{"compound": "Ta2Te9", "space_group": "No. 15", "method": "r²SCAN+D3(BJ)", "mean Ta-site bond distance (CN = 9) [angstrom]": 2.898}